Within HSE06-D3(BJ)//r2SCAN+rVV10, the reaction MoCp2H2 → MoH(C5H5)2* + H* (opening one of the surface's Si-Si bonds; MoCp2H2 = bis(cyclopentadienyl)dihydridomolybdenum) on Si(100)-(2×1) with two H per dimer, one on each dimer atom (cell footprint 1.18 nm²) (remark: r2SCAN+rVV10 missed its lab check on barriers) is found to have an activation barrier relative to the adsorbed state of 1.43 eV and an apparent barrier (transition state vs. separated reactants) of 0.79 eV.
The reaction MoOF4 → MoOF3* + F* (opening one of the surface's Si-O bonds) on methylated amorphous SiO2 (a model of SiOCH), with 2.8 Si-CH3 and 1.4 OH per nm² (1.45 nm² cell) was studied in ωB97M-V//r2SCAN+rVV10 (remark: r2SCAN+rVV10 missed its lab check on barriers; a higher saddle may lie on the way; one patch of a glass that a learned potential made; the slab may have a lower form), where its activation barrier relative to the adsorbed state equals 1.10 eV and its apparent barrier (transition state vs. separated reactants) equals 0.20 eV.
Within RPBE//r2SCAN+rVV10, the reaction Si2H6(g) + H* → SiH3* + SiH4(g) (exchange with a surface group; the two bonds swap partners) at a surface Ge atom next to Ge on H-covered Si(001)-2×1 (2.36 nm² cell) (remark: not checked against measurements) is found to have an E_a from the adsorbed state of 2.11 eV, an apparent activation energy (TS relative to the separated reactants) of 2.50 eV, an activation energy of the reverse reaction starting from the adsorbed products of 2.55 eV and a max(E_j − E_i) over all states i and later states j of the reaction path, including the desorbed state of 2.50 eV.
Within r2SCAN+rVV10, the reaction MoOF3* + H2 → MoHF3(OH)* on β-Si3N4(0001) with 6.0 OH and 6.0 NH per nm², carrying the product of O-H* + MoOF4 → O-MoOF3* + HF (1.50 nm² cell) (remark: not checked against measurements; the precursor's own reaction is doubtful; the slab has a lower form) is found to have an activation barrier relative to the adsorbed state of 2.24 eV, an apparent barrier (transition state vs. separated reactants) of 2.14 eV and a reaction energy with the products still adsorbed and the surface annealed, referenced to the separated reactants of 1.19 eV.